trigonal Mo₂SeTe₇W₂ [P3m1] (uniaxial strain ∥ [1-100]: -1%) was studied in evGW0@PBEsol, where its computed energy gap equals 0.98 eV.
Ru7Al [I4/mmm] was studied in DFT (LDA), where its computed energy gap equals 0.00 eV.
Within PBEsol0, Cu2CdGeTe4 [C2] (remark: doubtful) is found to have a computed energy gap of 1.00 eV.
Within rVV10, monoclinic C₂H₅F₆N₂Bi [P2₁/c] is found to have a computed energy gap of 2.46 eV.
Within B1WC, cubic As₃B₄Sb [P-43m] is found to have a computed energy gap of 1.70 eV.
wurtzite-stannite Ag₂HgSe₄Sn (uniaxial strain ∥ [001]: +1%) was studied in hybrid DFT (HSE06), where its computed energy gap equals 0.46 eV.
Within DFT (r2SCAN), LaWO4 [C2/c] (-1% biaxial strain in the (010) plane) is found to have a computed energy gap of 0.00 eV.
Within PBEsol+D3(BJ), K2S3 [Cmc21] is found to have a computed energy gap of 1.22 eV.
orthorhombic Cu₄NbTi₄W₃ [Pmm2] was studied in hybrid DFT (HSE06), where its computed energy gap equals 0.00 eV.
Within MS-PBEl, tetragonal PV₂ [I4/mcm] is found to have a computed energy gap of 0.00 eV.
orthorhombic HfMoO₈TiZr [P222] (+1.6% axial strain along [010] at fixed cross-section) was studied in sX-LDA, where its computed energy gap equals 2.13 eV.
tetragonal FHg [I4/mmm] (pressure: 0.5 GPa) was studied in evGW0@PBEsol, where its computed energy gap equals 3.29 eV.